Computed values

| Compound | Case | Theory | Remark | Result |
|---|---|---|---|---|
| Zn-Zr co-doped wurtzite AlN with 16.7% Zn and 16.7% Zr on the cation sites | (0001) layer, +2% biaxial strain, one quasi-random Al32Zn8Zr8N48 structure, lowest polarization-inversion path found with no constraint on the path, 48 formula units | r²SCAN+rVV10 | not checked against measurements | switching barrier 62.3 meV per formula unit |
| polar orthorhombic (Pca21) HfO2 with Ba on 3.12% of the cation sites and W on 3.12% of the cation sites | stress-free, single Hf30BaWO64 special quasirandom structure, collective polarization reversal through the Pbcm intermediate with oxygen crossing the cation planes | r2SCAN | not checked against measurements | switching barrier 162.0 meV per formula unit; energy of the reversed state relative to the start, with the dopants left in place 2.1 meV per formula unit; spontaneous polarization (half the charge switched along c) 70.0 μC/cm² |
| polar orthorhombic (Pca21) ZrO2 with Ce on 12.5% of the cation sites | (111) film at +2% biaxial strain, one quasi-random Zr28Ce4O64 cell, lowest unconstrained path found for polarization reversal in 32 formula units | r²SCAN+rVV10 | not checked against measurements; its saddle is one of uniform reversal | switching barrier 11.8 meV per formula unit |
| Pca2₁ ZrO2 with 6.25% Sr on cation sites, compensated by vacancies on 3.12% of O sites | (111) film, 0% biaxial strain, Zr30Sr2O62 SQS cell, homogeneous polarization switching via Pbcm with O crossing the cation planes | HSE06 on r²SCAN+rVV10 geometries | not checked against measurements | switching barrier 144.1 meV per formula unit |
| Li-Hf co-doped wurtzite GaN with 8.33% Li and 16.7% Hf on the cation sites | stress-free, single Ga36Hf8Li4N48 special quasirandom structure, collective polarization reversal through the hexagonal-BN-like intermediate | r2SCAN | not checked against measurements | switching barrier 272.7 meV per formula unit; energy of the reversed state relative to the start, with the dopants left in place 2.5 meV per formula unit; spontaneous polarization (half the charge switched along c) 123.6 μC/cm² |
| Li-Ti co-doped wurtzite GaN with 8.33% Li and 16.7% Ti on the cation sites | fully relaxed, one Ga36Ti8Li4N48 SQS, lowest unconstrained polarization switching pathway found for 48 f.u. | LDA | not checked against measurements | switching barrier 78.8 meV per formula unit |
| wurtzite Al0.67Sc0.33N with Zn on 8.33% of the cation sites and O on 8.33% of the anion sites | stress-free, one quasi-random Al28Sc16Zn4N44O4 cell, lowest unconstrained path found for polarization reversal in 48 formula units | HSE06 on r²SCAN+rVV10 geometries | not checked against measurements | switching barrier 58.0 meV per formula unit |
| Pca2₁ Hf0.5Zr0.5O2 with 6.25% Gd on cation sites, compensated by vacancies on 1.56% of O sites | uniform switching with polar-spacer interchange, (001) film, ε_biax = +2%, one quasirandom Hf15Zr15Gd2O63 cell | r²SCAN+rVV10 | not checked against measurements; the path passes a structure below both polar states; probably an upper bound | switching barrier 19.7 meV per formula unit |
| Pca2₁ HfO2 with 6.25% Sr on cation sites, compensated by vacancies on 3.12% of O sites | uniform switching with polar-spacer interchange, (111) film, ε_biax = -2%, one quasirandom Hf30Sr2O62 cell | PBEsol | not checked against measurements | switching barrier 71.2 meV per formula unit; energy of the reversed state relative to the start, with the dopants left in place 63.6 meV per formula unit; spontaneous polarization (half the charge switched along c) 47.7 μC/cm² |
| polar orthorhombic (Pca21) ZrO2 with Zn on 6.25% of the cation sites and Mo on 6.25% of the cation sites | stress-free, single Zr28Zn2Mo2O64 special quasirandom structure, collective polarization reversal through the Pbcm intermediate with oxygen crossing the cation planes | r2SCAN | not checked against measurements | switching barrier 120.5 meV per formula unit; energy of the reversed state relative to the start, with the dopants left in place 4.2 meV per formula unit; spontaneous polarization (half the charge switched along c) 72.0 μC/cm² |
| polar Pca2₁ phase of Hf0.5Zr0.5O2 with 6.25 cat.% Sn | (111) film, 0% biaxial strain, Hf15Zr15Sn2O64 SQS cell, homogeneous polarization switching via Pbcm with O crossing the cation planes | LDA | not checked against measurements | switching barrier 152.3 meV per formula unit; energy of the reversed state relative to the start, with the dopants left in place 0.5 meV per formula unit; spontaneous polarization (half the charge switched along c) 68.0 μC/cm² |
| polar orthorhombic (Pca21) HfO2 with La on 6.25% of the cation sites and compensating vacancies on 1.56% of the O sites | (111) film at -3% biaxial strain, one quasi-random Hf30La2O63 cell, lowest unconstrained path found for polarization reversal in 32 formula units | PBEsol | not checked against measurements | switching barrier 22.2 meV per formula unit |
| calcium-doped wurtzite Zn0.67Mg0.33O (4.17% of cation sites) | fully relaxed, one Zn30Mg16Ca2O48 SQS, lowest unconstrained polarization switching pathway found for 48 f.u. | r²SCAN+rVV10 | not checked against measurements; its saddle is one of uniform reversal | switching barrier 45.0 meV per formula unit |
| polar orthorhombic Hf0.5Zr0.5O2 (space group Pca2₁) | uniform switching with polar-spacer interchange, (101) film, ε_biax = -3%, one quasirandom Hf16Zr16O64 cell | r2SCAN | not checked against measurements; probably an upper bound | switching barrier 16.4 meV per formula unit |
| polar orthorhombic (Pca2_1) HfO2, Al on 3.12% of cation sites, Y on 3.12% of cation sites, compensating O vacancies on 1.56% of O sites | zero external stress, single Hf30AlYO63 SQS cell, concerted ferroelectric switching via tetragonal geometry | HSE06 on r²SCAN+rVV10 geometries | not checked against measurements; the tetragonal structure is distorted | switching barrier 52.7 meV per formula unit |
| Li-Hf co-doped wurtzite AlN with 12.5% Li and 25% Hf on the cation sites | fully relaxed, one Al30Hf12Li6N48 SQS, lowest unconstrained polarization switching pathway found for 48 f.u. | LDA | not checked against measurements | switching barrier 16.4 meV per formula unit |
| anion-doped polar o-Hf0.5Zr0.5O2 with 3.12% of the anion sites occupied by N and 1.56% of the O sites vacant as charge compensation | biaxially strained (0%) (111) film, single Hf16Zr16O61N2 SQS, coherent polarization reversal through the tetragonal structure | HSE06 on r²SCAN+rVV10 geometries | not checked against measurements | switching barrier 49.8 meV per formula unit |
| Pca2₁ Hf0.25Zr0.75O2 with 3.12% Ca on cation sites, compensated by vacancies on 1.56% of O sites | fully relaxed, one Zr24Hf7CaO63 SQS, lowest unconstrained polarization switching pathway found for 32 f.u. | PBEsol | not checked against measurements | switching barrier 31.8 meV per formula unit |
| polar orthorhombic (Pca21) HfO2 with La on 6.25% of the cation sites and Nb on 6.25% of the cation sites | (001) film, -2% biaxial strain, Hf28La2Nb2O64 SQS cell, homogeneous polarization switching via Pbcm with O crossing the cation planes | PBEsol | not checked against measurements | switching barrier 131.2 meV per formula unit; energy of the reversed state relative to the start, with the dopants left in place 1.5 meV per formula unit; spontaneous polarization (half the charge switched along c) 67.6 μC/cm² |
| wurtzite Al0.75Sc0.25N co-doped with Be on 2.08% of cation sites and O on 2.08% of anion sites | fully relaxed, one Al35Sc12BeN47O SQS, lowest unconstrained polarization switching pathway found for 48 f.u. | PBEsol | not checked against measurements | switching barrier 63.5 meV per formula unit |
| wurtzite Zn0.67Mg0.33O with 4.17% Li on the cation sublattice compensated by V_O on 2.08% of O sites | stress-free, single Zn30Mg16Li2O47 special quasirandom structure, collective polarization reversal through the hexagonal-BN-like intermediate | r²SCAN+rVV10 | not checked against measurements | switching barrier 37.4 meV per formula unit; energy of the reversed state relative to the start, with the dopants left in place 4.2 meV per formula unit; spontaneous polarization (half the charge switched along c) 78.4 μC/cm² |
| Pca2₁ Hf0.5Zr0.5O2 with 6.25% Sr on cation sites, compensated by vacancies on 3.12% of O sites | (001) layer, 0% biaxial strain, one quasi-random Hf15Zr15Sr2O62 structure, lowest polarization-inversion path found with no constraint on the path, 32 formula units | HSE06 on r²SCAN+rVV10 geometries | not checked against measurements | switching barrier 35.1 meV per formula unit |
| polar orthorhombic Pca21 phase of ZrO2 codoped with nitrogen on 1.56% and hydrogen on 1.56% of the anion sites | polarization flipped uniformly in a stress-free Zr32O62NH cell, Pbcm route with oxygen moving to the other side of the cation planes | PBEsol | not checked against measurements | switching barrier 131.6 meV per formula unit; energy of the reversed state relative to the start, with the dopants left in place 4.2 meV per formula unit; spontaneous polarization (half the charge switched along c) 65.9 μC/cm² |
| Zn-W co-doped wurtzite GaN with 12.5% Zn and 4.17% W on the cation sites | fully relaxed, one Ga40Zn6W2N48 SQS, lowest unconstrained polarization switching pathway found for 48 f.u. | PBEsol | not checked against measurements | switching barrier 98.3 meV per formula unit |